DFT results

Crystal; Space group; Case; Theory; Remark; Result
PbSnSTe; R3m, No. 160; under an applied pressure of 1 GPa; DFT-PBE; -; "unit-cell edge length a 4.360 Å; c lattice constant 21.33 Å; mass density 6.888 g/cm3; average nearest-neighbor distance ⟨dNN⟩ 3.014 Å; min. Sn–1NN distance 2.966 Å; longest Sn–neighbour distance in the first coordination sphere 3.137 Å"
ordered Hf0.25Ti0.75O2; Immm, No. 71; -; DFT (r2SCAN); doubtful; effective mass of electrons 1.11 m₀
YScAlInN4; Cm; -; PET-MAD-S 1.6 (machine-learned potential); -; cell volume per atom 12 Å³/atom
BeZnSeTe; P3m1; -0.75% biaxial strain in the (0001) plane; DFT-PBE; -; calculated band-gap energy 1.3 eV
ordered Ge0.25Si0.75O2; Cmmm, No. 65; -; DFT-PBEsol; -; harmonic mean of the directional hole effective masses 1.240 m₀
CaCuOS; Pmmm, No. 47; under an applied pressure of 3 GPa; DFT-PBE; -; mean Fermi velocity ⟨vF⟩ 6.011 10⁵ m/s
Hf2VMoSi4; Pmmm, No. 47; -; DFT-PBE; -; "unit-cell edge length a 3.662 Å; b 4.561 Å; c lattice constant 7.478 Å; mass density 8.192 g/cm3; average nearest-neighbor distance ⟨dNN⟩ 2.571 Å"
FeCo2NiB2; Cm, No. 8; +2% (001) biaxial strain, out-of-plane dimension fixed; DFT-PBE; -; net spin moment 0.8 μB/atom
1T-PtS2; -; -; rev-vdW-DF2; -; wavenumber of the lowest-lying optical phonon at the Brillouin zone centre (negative if imaginary) 289.3 1/cm
ordered Sn0.5Ge0.25Si0.25; Pmm2, No. 25; biaxially strained by +3% in the (001) plane; DFT-PBE; -; calculated band-gap energy 0.0 eV
Mn2CoNiGe2; P-6m2; -; DFT (r2SCAN); -; "N(E) within ~0.2 eV of EF 0.525 states/eV per atom; spin polarisation of the electronic states near the Fermi level -30.33 %; maximum atom-resolved spin moment 3.433 μ_B"
ordered Sc0.4In0.4Ga0.2N; R3m, No. 160; +1.5% (0001) biaxial strain, out-of-plane dimension fixed; DFT (LDA); -; effective mass of electrons 0.45 m₀
GeBr4; P21/c; at 2 GPa; revTPSS; doubtful; harmonic mean of the directional hole effective masses 1.028 m₀
RuIr; Pm-3m, No. 221; same cell size and shape as RuTa; DFT (LDA); -; "N(E) within ~0.2 eV of EF 2.282 states/eV per atom; mean Fermi velocity ⟨vF⟩ 2.678 10⁵ m/s; spin polarisation of the electronic states near the Fermi level 6.31 %; maximum atom-resolved spin moment 0.339 μ_B"
Be2SbI; P3m1; -; DFT (LDA); -; ΔHf 0.1 eV atom⁻¹
hexagonal perovskite RbNiCl3; -; biaxially strained by -3% in the (0001) plane; DFT-PBEsol; -; wavenumber of the lowest-lying optical phonon at the Brillouin zone centre (negative if imaginary) 44.67 1/cm